- ordered Ge$_{1.5}$Si$_{1.5}$N$_{4}$ [No. 44], $\mathrm{V_{N}}^{0}$ (site 3 of 4), 28-atom supercell: GGA-PBE mean outward shift of the defect site's first shell of neighbours 0.008 Å, largest shift of a host atom 0.149 Å
- WSeTe [No. 156], $\mathrm{V_{Se}}^{0}$ (site 4 of 4), 36-atom supercell: rev-vdW-DF2 mean outward shift of the defect site's first shell of neighbours -0.133 Å, largest shift of a host atom 0.151 Å